DFT results

compound	space group	case	functional	remark	a_iso(²⁷Al) [MHz]	axial part b of the aluminum-27 hyperfine interaction (A∥ = A_iso + 2b) [MHz]
wurtzite AlN	P63mc	pair made of a vacancy on the nitrogen sublattice and aluminum-site yttrium (V(N)–Y(Al)), charge +2, spin 1/2, about Cs symmetry, nucleus: Al with 4 N at 1.88 to 1.94 Å, 2.95 Å from the atom with the most spin, mean of 2 alike	PBEsol on HSE06 geometries	rough, as it's sensitive to the k-mesh; the isotropic part lacks core polarization	14.0	0.62